Calculated properties

| Formula | Case | Theory | Result |
|---|---|---|---|
| bare CoSi2(111), ending in a Si-Co-Si trilayer | ordered monolayer of the thiol C18H38S (R-SH → RS* + ½ H2, R = octadecyl), 2-molecule cell, 5.47 molecules/nm² | rev-vdW-DF2 | total number of gauche linkages in the tails 0 per cell; average number of bonds to the surface 2 per molecule; average S–Si bond length (molecule–surface) 2.24 Å; average S–Co bond length (molecule–surface) 2.36 Å |
| uncoated hexagonal La2O3 (0001) | ordered monolayer of the amine C4H11N (R-NH2 → RNH2*, R = butyl), 2-molecule cell, 2.99 molecules/nm² | rev-vdW-DF2 | total number of gauche linkages in the tails 0 per cell; average number of bonds to the surface 1 per molecule; average N–La bond length (molecule–surface) 2.73 Å |